Simulation summary

When electrons as charge carriers in monoclinic tristrontium tungstate (Sr3WO6) in P21/c, No. 14 is calculated with HSE06+SOC, the S (600 K, doping 1e+18 cm⁻³) is -653 uV/K, the S (600 K, doping 1e+19 cm⁻³) is -456 uV/K, the S (600 K, doping 1e+20 cm⁻³) is -269 uV/K and the S (600 K, doping 1e+21 cm⁻³) is -124 uV/K.
When hole-type charge carriers in orthorhombic CsLuCdTe3 in Cmcm, No. 63 is calculated with HSE06+SOC, the S (600 K, doping 1e+18 cm⁻³) is 512 uV/K, the S (600 K, doping 1e+19 cm⁻³) is 317 uV/K, the S (600 K, doping 1e+20 cm⁻³) is 145 uV/K and the S (600 K, doping 1e+21 cm⁻³) is 39 uV/K.
When electrons as charge carriers in orthorhombic strontium orthosilicate (Sr2SiO4) in Fddd, No. 70 is calculated with r²SCAN+SOC, the S (600 K, doping 1e+18 cm⁻³) is -478 uV/K, the S (600 K, doping 1e+19 cm⁻³) is -283 uV/K and the S (600 K, doping 1e+20 cm⁻³) is -113 uV/K.
When hole-type charge carriers in orthorhombic ordered Mg0.75Hg0.25O in Cmmm, No. 65 is calculated with r²SCAN+SOC (remark: The undoped crystal's own electrons and holes change the coefficient by 10 μV/K or more up to 10¹⁸ per cm³ at 900 K, and the second set's often at heavier doping and lower temperature too. Those values hang on the gap, and on giving electrons and holes the same relaxation time. r2SCAN usually makes a gap too narrow. HSE06 gives these bands a gap of 2.09 eV), the S (600 K, doping 1e+18 cm⁻³) is 697 uV/K, the S (600 K, doping 1e+19 cm⁻³) is 499 uV/K, the S (600 K, doping 1e+20 cm⁻³) is 301 uV/K and the S (600 K, doping 1e+21 cm⁻³) is 120 uV/K.
We ran HSE06+SOC on electrons as charge carriers in pyrochlore bismuth stannate in Fd-3m, No. 227 and found that its S (600 K, doping 1e+18 cm⁻³) is -500 uV/K, its S (600 K, doping 1e+19 cm⁻³) is -306 uV/K, its S (600 K, doping 1e+20 cm⁻³) is -145 uV/K and its S (600 K, doping 1e+21 cm⁻³) is -98 uV/K.
When hole-type charge carriers in monoclinic In2HfS3 in P21/m, No. 11 is calculated with HSE06+SOC, the S (600 K, doping 1e+18 cm⁻³) is -14 uV/K, the S (600 K, doping 1e+19 cm⁻³) is 52 uV/K and the S (600 K, doping 1e+20 cm⁻³) is 126 uV/K.
When electrons as charge carriers in monoclinic BaWN3 in C2/m, No. 12 is calculated with r²SCAN+SOC (remark: The undoped crystal's own electrons and holes change the coefficient by 10 μV/K or more up to 10¹⁸ per cm³ at 900 K, and the second set's often at heavier doping and lower temperature too. Those values hang on the gap, and on giving electrons and holes the same relaxation time. r2SCAN usually makes a gap too narrow. HSE06 gives these bands a gap of 2.02 eV), the S (600 K, doping 1e+18 cm⁻³) is -745 uV/K, the S (600 K, doping 1e+19 cm⁻³) is -547 uV/K, the S (600 K, doping 1e+20 cm⁻³) is -348 uV/K and the S (600 K, doping 1e+21 cm⁻³) is -152 uV/K.
We ran HSE06+SOC on electrons in Nb2PdS5 in C2/m and found that its S (600 K, doping 1e+18 cm⁻³) is 10 uV/K, its S (600 K, doping 1e+19 cm⁻³) is 10 uV/K, its S (600 K, doping 1e+20 cm⁻³) is 5 uV/K and its S (600 K, doping 1e+21 cm⁻³) is -35 uV/K.
We ran r²SCAN+SOC on electrons as charge carriers in triclinic BaSc2(SeO3)4 in P-1, No. 2 and found that its S (600 K, doping 1e+18 cm⁻³) is -762 uV/K, its S (600 K, doping 1e+19 cm⁻³) is -563 uV/K, its S (600 K, doping 1e+20 cm⁻³) is -365 uV/K and its S (600 K, doping 1e+21 cm⁻³) is -170 uV/K.
We ran HSE06+SOC on electrons as charge carriers in monoclinic Li4(OH)3Br in P21/m, No. 11 and found that its S (600 K, doping 1e+18 cm⁻³) is -507 uV/K, its S (600 K, doping 1e+19 cm⁻³) is -311 uV/K and its S (600 K, doping 1e+20 cm⁻³) is -134 uV/K.
When hole-type charge carriers in monoclinic Li2NbO3 in C2/m, No. 12 is calculated with r²SCAN+SOC (remark: The undoped crystal's own electrons and holes change the coefficient by 10 μV/K or more up to 10¹⁸ per cm³ at 600 K and up to 10¹⁹ at 900 K, and the second set's often at heavier doping and lower temperature too. Those values hang on the gap, and on giving electrons and holes the same relaxation time. r2SCAN usually makes a gap too narrow. HSE06 gives these bands a gap of 1.64 eV), the S (600 K, doping 1e+18 cm⁻³) is 626 uV/K, the S (600 K, doping 1e+19 cm⁻³) is 531 uV/K, the S (600 K, doping 1e+20 cm⁻³) is 336 uV/K and the S (600 K, doping 1e+21 cm⁻³) is 158 uV/K.
When hole-type charge carriers in tetragonal ordered AlAs0.5P0.5 in I-42d, No. 122 is calculated with HSE06+SOC, the S (600 K, doping 1e+18 cm⁻³) is 647 uV/K, the S (600 K, doping 1e+19 cm⁻³) is 450 uV/K, the S (600 K, doping 1e+20 cm⁻³) is 260 uV/K and the S (600 K, doping 1e+21 cm⁻³) is 109 uV/K.